- Si(110) with a nitrided SiO2 layer, Si dangling bond (backed by three Si, a centre of the Pb family) near the interface, d = 0.8 Å into Si from interface 1, εF at EV of Si, vs. H2 molecules: HISS (remark: one site in one model; not checked against measurements) defect formation energy from the H-passivated site, charge state +1 1.04 eV, defect formation energy from the H-passivated site, charge state 0 1.21 eV, defect formation energy from the H-passivated site, charge state -1 2.52 eV